Crystal, Space group, System, Method, Remark, Result, experiment
tetragonal ordered Hg₀.₅Zn₀.₅C₂N₂Se₂, I4̄, -, DFT-HSE06, doubtful: it relaxed to a cell whose proportions differ from the given one's by over 8%, theoretical widest gap near the Fermi level 3.553 eV; theoretical gap between filled and empty levels 3.553 eV, -
(112̄0)-oriented hexagonal ordered LaNiAs₀.₅P₀.₅ surface, P6̄m2, 4.1 Å film, DFT-PBEsol, -, electron affinity 3.19 eV, -
SrAlVO5, C2/c, "neutral V vacancy, 32-atom cell", DFT-r2SCAN, -, net spin moment of the cell 1 μB; largest spin moment on one atom 0.431 μB, -
(010)-oriented monoclinic ordered Cd₀.₄Hg₀.₂Zn₀.₄S surface, Cm, 4.0 Å film, HSEsol, -, theoretical band gap 3.02 eV, -
rhombohedral ordered Ca₃Si₀.₅Ge₀.₅N₃, R3, -, DFT-PBEsol, doubtful, static dielectric constant 15.2, -
hexagonal CaNi₃Si₂, P6/mmm, "neutral antisite Ni on the Si sublattice (NiSi), 36-atom cell, from the pure elements", DFT-PBEsol, -, formation energy 1.33 eV, -
BaMg2AuSi, I4mm, "In substituting for Au, 1 in 5", DFT-r2SCAN, -, density of states within about 0.4 eV of the Fermi level 0.374 states/eV per atom, -
(101̄1)-oriented rhombohedral CuRh₄ surface, R3̄m, 9.2 Å film, DFT-PBEsol, -, work function 4.90 eV, -
TiNiSi-type AlPdY, -, -, DFT-r2SCAN, -, density of states within about 0.4 eV of the Fermi level 0.482 states/eV per atom, -
tetragonal NNi₂Si₂Sr, I4/mmm, "Ba at the Sr position (BaSr), 1 in 5", vdW-DF, doubtful: it includes the strain energy of another functional's geometry, substitution energy 0.34 eV, -
TiNiGe, P4/nmm, "Ta substituting for Ti, 1 in 8", DFT-r2SCAN, -, lattice constant a 3.671 Å; lattice constant c 6.219 Å; mean distance from the doped site to its 9 nearest neighbours 2.690 Å; change in volume per atom 0.293 %, -
cubic CuRhSnTi, F4̄3m, "Zr at the Ti position (ZrTi), 1 in 8", DFT-r2SCAN, -, lattice constant a 6.286 Å; mean distance from the doped site to its 8 nearest neighbours 2.797 Å; change in volume per atom 1.207 %, -
BaCaAs2, P-6m2, "Si substituting for As, 1 in 16", DFT-r2SCAN, "doubtful: the moment doesn't fit the electron count, so bands are partly filled on this k-mesh", net spin moment of the cell 1.11 μB; largest spin moment on one atom 0.170 μB, -
monoclinic ordered Sn₀.₅Ge₀.₅Bi₂Te₄, P2/m, -, HLE16, -, theoretical band gap 0.96 eV, -
(100)-oriented orthorhombic AsHLi₂Sr surface, Cmcm, 8.4 Å film, SCAN, -, electron affinity 2.09 eV, -
hexagonal CuIn, P6₃/mmc, "neutral antisite Cu on the In sublattice (CuIn), 24-atom cell, Cu-rich", DFT-PBEsol, doubtful, formation energy 0.50 eV, -
hexagonal Au₂InSn₃, P6̄m2, -, TPSS, -, density of states within about 0.4 eV of the Fermi level 0.456 states/eV per atom, -
monoclinic O₅TiW, Cm, -, DFT-r2SCAN, -, formation energy -2.65 eV per atom, -
Li2EuGeS4, I-42m, "(100) surface, 16.2 Å film", DFT-HSE06, -, ionization potential 5.94 eV, -
alpha-B, R3̄m, -, DSH, -, theoretical widest gap near the Fermi level 2.161 eV; theoretical gap between filled and empty levels 2.161 eV, B (phase not stated): band gap 1.55 eV (298 K)
tetragonal CaGaIn₆, P4/mmm, -, r²SCAN+SOC, -, density of states within about 0.4 eV of the Fermi level 0.417 states/eV per atom, -
monoclinic Nb₂PtS₄Se₂, C2/m, "freestanding sheet, 2 layers", r²SCAN+D3(BJ), -, mean distance to the nearest neighbour 2.425 Å; height between the outermost atoms 9.510 Å; mean spacing of the layers 5.982 Å, -
TaMoN, P4/nmm, "(110) surface, 10.8 Å film", DFT-HSE06, -, theoretical band gap 0.00 eV, -
(001)-oriented tetragonal BNbV surface, I4/mmm, 19.5 Å film, PET-OMat-S (machine-learned potential), -, surface energy 2.47 J/m², -
tetragonal CaFeP₂Ru, I4̄m2, -, v2-sregTM, -, density of states within about 0.4 eV of the Fermi level 0.429 states/eV per atom, -
rhombohedral FeTi₂V₃, R3̄m, -, DFT-PBEsol, -, density of states within about 0.4 eV of the Fermi level 1.090 states/eV per atom, -
orthorhombic ordered W₀.₅Mo₁.₅CuAl₅, Cmmm, "neutral antisite W on the Mo sublattice (WMo) (next to 12 Al), 32-atom cell, from the pure elements", DFT-HSE06, doubtful: it includes the strain energy of another functional's geometry, formation energy 0.64 eV, -
GaGeSbSe, -, freestanding sheet, HSE12s, doubtful, electron affinity 3.94 eV, -
trigonal PtSSe, P3m1, "P at the S position (PS) (site 3 of 4), 25% P", DFT-r2SCAN, -, density of states within about 0.4 eV of the Fermi level 0.197 states/eV per atom, -
Mo10B5C, F222, far pair, DFT-r2SCAN, "doubtful: the cell, or its vacuum, may be too small for this result", interaction energy of the pair (negative for attraction) -0.022 eV, -
AgBi2Se3Cl, P21/m, "(010) surface, 8.2 Å film", DFT-r2SCAN, -, electron affinity 4.24 eV, -
alpha-MoO3, Pnma, "Mn substituting for Mo, 12.5% Mn", DFT-r2SCAN, -, net spin moment of the cell 1 μB; largest spin moment on one atom 0.786 μB, -